formula	case	theory	remark	result
amorphous SiO₂ with 4.1 OH per 100 Å² of surface	reaction O-[C4H12NSi]* + HfCpCl3 → O-Hf(C5H5)Cl2* + [C4H12NSi]Cl (HfCpCl3 = trichloro(cyclopentadienyl)hafnium) at a full inhibitor layer of bis(dimethylamino)dimethylsilane (bound by SiMe2(NMe2)2 + H* → SiC4H12N* + C2H7N; 2.1 per nm²), simulation cell cross-section 1.45 nm²	ωB97M-V//r²SCAN+rVV10	not checked against measurements; one patch of a glass that a learned potential made; the slab has a lower form	apparent barrier (transition state vs. separated reactants) 1.21 eV; energy barrier with respect to the adsorbed state 2.08 eV; reaction energy before product desorption, relative to the separated reactants 0.57 eV; overall reaction energy, separated reactants to separated products 0.14 eV
clean Ru(0001)	reaction Hf(NMe2)4 → C8H23HfN4* + H* (by C-H scission; Hf(NMe2)4 = tetrakis(dimethylamido)hafnium) at a full inhibitor layer of butanethiol (bound by BuSH → C4H9S* + ½ H2; 5.7 per nm²), simulation cell cross-section 1.57 nm²	r²SCAN+rVV10	not checked against measurements; a surface atom is drawn up, over an unknown barrier; from a constrained structure, not a true saddle	apparent barrier (transition state vs. separated reactants) 4.46 eV; energy barrier with respect to the adsorbed state 5.04 eV; ΔE‡ shift of the TS level by the inhibitor (inhibited − uninhibited, best site on each) 8.03 eV
clean W(110)	reaction [C4H7O]* + Mo(NtBu)2(NMe2)2 → NMe2* + [C4H7O]Mo(NtBu)2(NMe2)* (Mo(NtBu)2(NMe2)2 = bis(tert-butylimido)bis(dimethylamido)molybdenum) at a full inhibitor layer of butanal (bound by butanal → C4H7O* + ½ H2; 4.0 per nm²), simulation cell cross-section 1.48 nm²	optB88-vdW//r²SCAN+rVV10	not checked against measurements; a higher saddle may lie on the way; the top may be a constrained point on the way into the layer	apparent barrier (transition state vs. separated reactants) 3.03 eV; energy barrier with respect to the adsorbed state 4.01 eV
bare Cu(111)	reaction RuCp2 → C10H9Ru* + H* (by C-H scission; RuCp2 = bis(cyclopentadienyl)ruthenium) at a full inhibitor layer of acetylacetone (enol) (bound by Hacac → C5H7O2* + ½ H2; 2.7 per nm²), 1.48 nm² cell	r²SCAN+rVV10	not checked against measurements; the inhibitors move aside, over an unknown barrier	apparent barrier (transition state vs. separated reactants) 0.89 eV; energy barrier with respect to the adsorbed state 1.48 eV; ΔE‡ shift of the TS level by the inhibitor (inhibited − uninhibited, best site on each) 0.67 eV; reaction energy before product desorption, relative to the separated reactants 0.06 eV
amorphous Al₂O₃ with 7.2 OH per 100 Å² of surface	reaction [C6H6N]* + Mo(MeCp)(CO)2(NO) → [C6H6N]Mo(MeCp)(CO)(NO)* + CO (Mo(MeCp)(CO)2(NO) = dicarbonyl(methylcyclopentadienyl)(nitrosyl)molybdenum) at a full inhibitor layer of aniline (bound by aniline + OH* → C6H6N* + H2O; 4.5 per nm²), simulation cell cross-section 1.11 nm²	rev-vdW-DF2//r²SCAN+rVV10	not checked against measurements; from a constrained structure, not a true saddle; one patch of a glass that a learned potential made; the slab has a lower form	apparent barrier (transition state vs. separated reactants) 4.41 eV; energy barrier with respect to the adsorbed state 4.93 eV
amorphous Si3N4 with 4.3 NH2 and 4.3 NH per nm²	reaction HfI4 → HfI3* + I*, 1.16 nm² cell	optB88-vdW//r²SCAN+rVV10	r2SCAN+rVV10 missed its lab check on barriers; its edge-sharing tetrahedra may be unusually reactive; one patch of a glass that a learned potential made; the saddle may be that of another motion; the slab has a lower form	apparent barrier (transition state vs. separated reactants) -0.61 eV